Crystal  Symmetry  Method  Result
Zr5Al2C3  R-3m  DFT-PBE  mean atomic volume 16.6 Å³ per atom
Al3PAsSb  P3m1  PBEsol+D3  min. optical phonon freq. at Γ (imag. as negative) 51.62 cm⁻¹